Calculated properties

Within r2SCAN+rVV10, SiO2 (space group P-1) is found to have a density of 1.98 g/cm³, an energy above competing phases of 45 meV/atom and a cohesive energy of 6.51 eV/atom. Experimentally, SiO2 (amorphous, fused quartz glass) has a density of 2.2 g/cm³ (293 K). Experimentally, SiO2 (phase not stated) has a cohesive energy of 6.24 eV per atom (atomization enthalpy at 298 K, from measured heats, thermochemical cycle).
Within HSE, tetragonal Ga$_{2}$GeTe (space group P$\bar{4}$m2, tetragonal) is found to have a calculated least direct gap of 1.19 eV.
Within HSE, beta-cadmium dihydroxide is found to have a calculated least direct gap of 3.83 eV.
Within r²SCAN, cubic metallic silver(111) (space group Fm$\bar{3}$m, cubic) is found to have a surface energy of 0.91 J/m². As measured, Ag (Fm-3m) has a mean surface energy of 1.14 J/m² (crystal-vapor).
tetragonal potassium lanthanum cobalt germanide KLaCo$_{3}$Ge$_{3}$ (space group P4/nmm, tetragonal) was studied in r2SCAN+rVV10, where its mean surface energy of the equilibrium shape equals 0.33 J/m², its share of the equilibrium shape on its main form of face equals 82 %, its flatness of the equilibrium shape equals 8.73, its elongation of the equilibrium shape equals 1 and its sphericity of the equilibrium shape equals 0.47.
Within vdW-DF-cx, K2Sr2Te3 (space group R-3m) is found to have a density of 3.92 g/cm³ and an energy above competing phases of 83 meV/atom.
orthorhombic silicon dicarbide (space group Pna2$_{1}$, orthorhombic) was studied in r²SCAN, where its density equals 3.13 g/cm³, its energy above competing phases equals 432 meV/atom and its cohesive energy equals 6.40 eV/atom.
LiYGeS3 (space group P21/m) was studied in r2SCAN+rVV10, where its net moment equals 0.00 μB per atom.
rhombohedral Sn$_{7}$Ge$_{24}$MoTe$_{32}$ (space group R3m, rhombohedral) was studied in HSE, where its calculated band gap equals 0.00 eV.
tetragonal titanium iridium tin telluride Ti$_{2}$Ir$_{2}$SnTe(213) (space group I$\bar{4}$2d, tetragonal) was studied in r²SCAN (remark: may be polar), where its surface energy equals 1.77 J/m².
tetragonal Ti$_{2}$Ge$_{2}$SbTe (space group P4/nmm, tetragonal) was studied in r²SCAN, where its bulk modulus equals 52 GPa.
spinel ZnGa2O4 (space group Fd-3m) was studied in HSE, where its calculated band gap equals 4.40 eV.
tetragonal WRh$_{4}$Zn$_{3}$ intermetallic (space group P4/mmm, tetragonal) was studied in r²SCAN, where its shear modulus equals 78 GPa and its Young's modulus equals 209 GPa.
Within r²SCAN, cubic NaPd$_{3}$ intermetallic (space group Pm$\bar{3}$m, cubic) (remark: the magnetic order is undecided) is found to have a largest atomic moment of 0.17 μB, a magnetisation of 0.09 T, a size of the spin polarisation at Fermi level of 1 % and a lead of parallel spins over the best other order of 0.9 meV per magnetic atom.
Within r²SCAN, orthorhombic radium titanium oxide RaTiO$_{3}$(110) (space group Pbcm, orthorhombic) is found to have a surface energy of 0.76 J/m².
hexagonal NaYPt$_{6}$Au$_{2}$B$_{2}$(0001) (space group P6/mmm, hexagonal) was studied in r²SCAN, where its surface energy equals 1.23 J/m².
Within r²SCAN, rhombohedral scandium hafnium titanium nitride ScHfTi$_{2}$N$_{4}$ (space group R$\bar{3}$m, rhombohedral) is found to have a net moment of 0.00 μB per atom.
trigonal Sr$_{21}$Zn$_{41}$Si$_{3}$P$_{40}$ (space group P3, trigonal) was studied in LAK, where its energy of formation equals -0.81 eV per atom.
triclinic LiCa$_{9}$PbCuNi$_{4}$Si$_{8}$O$_{32}$ (space group P1, triclinic) was studied in r²SCAN, where its shear modulus equals 44 GPa and its Young's modulus equals 114 GPa.
Within r²SCAN, tetragonal Na$_{2}$Mg$_{5}$HfTa$_{4}$Ru$_{4}$ (space group I4mm, tetragonal) is found to have a density of 7.71 g/cm³, an energy above competing phases of 35 meV/atom, a cohesive energy of 4.91 eV/atom and a states at Fermi level of 0.39 per eV per atom.
P$_\text{S}$ in monoclinic RbCuGaAlS$_{4}$ (space group C2/c, monoclinic) was studied in r²SCAN, where its room-temperature width of the acceptor's emission band equals 0.31 eV.
Within r2SCAN+rVV10, monoclinic NbTe$_{2}$I$_{2}$(22$\bar{1}$) (space group C2/m, monoclinic) (remark: perhaps lowered by a distortion) is found to have a surface energy of 0.21 J/m².
Te vacancy in Li5In2SbTe2Se2S4 (space group P2) was studied in the study of a defect (r2SCAN+rVV10, against HSE06's band edges), where its defect's formation energy in mid-gap, under the growth that favours it equals 1.81 eV.
Within r²SCAN, tetragonal Ag$_{7}$Au$_{11}$In$_{2}$ intermetallic (space group P4mm, tetragonal) is found to have a volume of 17.8 Å³ per atom.